Computed values

| formula | case | functional | mean length of its Si-Si bonds to the surface (before the kick) [Å] | Si-Br bond length within the group (before the kick) [Å] | total Bader charge of the group (before the kick) [e] |
|---|---|---|---|---|---|
| (100) face of silicon, 2×1 reconstructed and covered with one hydrogen per dimer atom, after 3.4 hydrogen atoms per square nanometer are swapped for bromine | recoil ejection of SiBr from the surface, surface-normal impulse toward the vacuum on all of SiBr, linked to the slab by 3 Si–Si bonds, its Si located 2.07 Å below the uppermost atom, 1.18 nm² cell at 0 K | r2SCAN | 2.37 | 2.24 | -0.15 |